Simulation summary

According to r2SCAN, the CdHg2Se2Te (100) surface (Cmc2_1, no. 36) (19.8 Å thick layer) has a surface energy of 0.15 J/m2.
At the OFR2 level, a neutral Ti vacancy (site 2 of 3) in Ti4Ni2P3 (Amm2) (36-atom cell, from the pure elements) (remark: doubtful: it includes the strain energy of another functional's geometry) shows a formation energy of 2.02 eV.